With r²SCAN, we obtain for Mg2Co12As7 in P-6 a magnetization of 0.34 T and a P(EF) of 44 %.

Calculations on La3BiAs in Pnma with r2SCAN+rVV10 yield a magnetization of 0.067 T and a P(EF) of -12 %.

With r²SCAN, we obtain for Cr6Ni16Si7 G phase a magnetization of 0.29 T and a P(EF) of 13 %.

Calculations on BaSrMgNbO6 in F-43m with r²SCAN yield a magnetization of 0.088 T and a P(EF) of -98 %.

With r²SCAN, we obtain for CaTiIr in P4/nmm a magnetization of 0.042 T and a P(EF) of 2 %.

With r²SCAN, we obtain for Mn3Ni12Si in P4/mmm a magnetization of 1.15 T and a P(EF) of -28 %.

Calculations on Na2InPuBr6 in R3 with r2SCAN+U yield a magnetization of 0.17 T.

With r2SCAN+U+rVV10, we obtain for Cs3CrCl7 in P2_1/c a magnetization of 0.069 T and a P(EF) of 98 %.

With r²SCAN, we obtain for MgMn4S8 in F-43m a magnetization of 0.65 T and a P(EF) of 100 %.

Calculations on C16H40CuN14 in I4/m with r2SCAN+rVV10 yield a magnetization of 0.019 T.

Calculations on BaSr2CaRh in P4/mmm with r²SCAN yield a magnetization of 0.064 T and a P(EF) of -29 %.

With r2SCAN+U, we obtain for K3USi2O8 in P-3m1 a magnetization of 0.052 T.

With r2SCAN+rVV10, we obtain for Ra2AgCl6 in P2_1/c a magnetization of 0.044 T.

Calculations on FrAmTe2 in R-3m with r2SCAN+rVV10 yield a magnetization of 0.42 T and a P(EF) of 100 %.

Calculations on MgTiCo4 in F-43m with r²SCAN yield a magnetization of 0.79 T and a P(EF) of -51 %.

With r²SCAN, we obtain for Sc5Sn in Cmmm a magnetization of 0.23 T and a P(EF) of 36 %.

With r²SCAN, we obtain for Li4PtGaO6 in C2 a magnetization of 0.11 T and a P(EF) of -95 %.

With r²SCAN, we obtain for Mn2FeSi in F-43m a magnetization of 0.52 T and a P(EF) of 100 %.

Calculations on V11Fe in Immm with r²SCAN yield a magnetization of 0.17 T and a P(EF) of -3 %.

Calculations on rhombohedral chromium tribromide with r2SCAN+U+rVV10 yield a magnetization of 0.33 T. Experiment gives it a saturation magnetisation of 0.339 T (0 K).

With r²SCAN, we obtain for Rb2Ag2F5 in P4/mmm a magnetization of 0.019 T and a P(EF) of -15 %.

Calculations on CrFe14Ge in Cmmm with r²SCAN yield a magnetization of 2.03 T and a P(EF) of -42 %.

Calculations on Ca2MgFeO6 in C2/m with r2SCAN+U yield a magnetization of 0.43 T and a P(EF) of -100 %.

With r²SCAN, we obtain for Fe2Pt in Fd-3m a magnetization of 1.80 T and a P(EF) of -49 %.

With r²SCAN, we obtain for K3HgF6 in P2_1/c a magnetization of 0.064 T.

Calculations on VPd5Pt6 in Immm with r²SCAN yield a magnetization of 0.010 T and a P(EF) of 11 %.

With r²SCAN, we obtain for NpNiSi3 in I4mm a magnetization of 0.58 T and a P(EF) of 45 %.

Calculations on Pd5Au in Cmmm with r²SCAN yield a magnetization of 0.16 T and a P(EF) of -42 %.

Calculations on Ta3Fe8Al in P3m1 with r²SCAN yield a magnetization of 1.16 T and a P(EF) of 20 %.

Calculations on full-Heusler Co2CrSi with r²SCAN yield a magnetization of 1.07 T and a P(EF) of 100 %.

Calculations on Sc3FeGa5 in Amm2 with r²SCAN yield a magnetization of 0.13 T and a P(EF) of -61 %.

With r²SCAN, we obtain for CaEu2UO6 in P21/c a magnetization of 1.10 T and a P(EF) of 100 %.